DFT results

At the r2SCAN+U level, orthorhombic ScCrO3 [Pnma] shows a bulk modulus of 217 GPa.